Computed values

MgZn₃O₄ in P-4m2 / hybrid DFT (HSE06) / formation energy -1.82 eV per atom
AuAlSeS in P-1 / PET-OMat-S (machine-learned potential) / bulk modulus 64 GPa
Sn₂PtS₃Se₃ in Cm, +2% (001) biaxial strain / DFT (LDA) (remark: doubtful: it relaxed to a cell whose proportions differ from the given one's by over 8%) / energy relative to the unstrained cell 5.841 meV/atom / mean in-plane stress, positive in tension 2.204 GPa
FeNi₂Ge in Fm-3m / DFT (r2SCAN) / density 8.761 g/cm³ / mean distance to the nearest neighbour 2.474 Å / lattice constant a 5.712 Å / mean distance from the Ni site to its 8 nearest neighbours 2.474 Å
indium monosulfide (InS) in Pnnm, +1% (001) biaxial strain, out-of-plane dimension fixed / DFT-PBEsol / lowest optical phonon at the zone centre (negative if imaginary) 41.62 cm⁻¹ / mean electronic relative permittivity 10.34 / long-wavelength refractive index (mean over directions) 3.215
Hf3Ge3N8 in R-3m, +3% biaxial strain in the (11-20) plane / SevenNet-0 (machine-learned potential) / volume 12.2 Å³ per atom
MgNi₂Ga in P4/mmm / SevenNet-l3i5 (machine-learned potential) / formation energy -0.34 eV per atom
Ti₃Sn in Pm-3m, +1.6% (001) biaxial strain / DFT-PBEsol / volume 17.4 Å³ per atom
wurtzite BeS in P63mc, +2% biaxial strain in the (0001) plane, other dimensions held / PET-MAD-S 1.6 (machine-learned potential) / energy relative to the unstrained cell 8.538 meV/atom / mean in-plane stress, positive in tension 4.525 GPa
Ta₂AuAl in Cmm2 / rSCAN / volume 17.1 Å³ per atom
RbBiSeTe in R3m, at the lattice parameters of RbBiSTe / DFT (r2SCAN) / lowest optical phonon at the zone centre (negative if imaginary) 56.63 cm⁻¹ / mean electronic relative permittivity 9.160 / long-wavelength refractive index (mean over directions) 3.027
Sc₃Zn₂Sn in P4/mmm / SevenNet-0 (machine-learned potential) / elastic constant C44 16.82 GPa / Poisson's ratio (Hill average) 0.419 / longitudinal speed of sound in a polycrystal 4.171 km/s / transverse speed of sound in a polycrystal 1.553 km/s / elastic Debye temperature 192.9 K
NbMnRuIr in F-43m, +1% biaxial strain in the (111) plane / DFT (LDA) / density of states within about 0.2 eV of the Fermi level 0.441 states/eV per atom / mean Fermi velocity 3.907 10⁵ m/s / spin polarisation near the Fermi level 28.84 % / largest spin moment on one atom 3.573 μB
CsRbV2N4 in F-43m / optB88-vdW / formation energy -1.03 eV per atom
TiIrCu4 in F-43m / hybrid DFT (HSE06) / theoretical band gap 0.00 eV
BaTe3 in P-421m / DFT (r2SCAN) / theoretical band gap 1.15 eV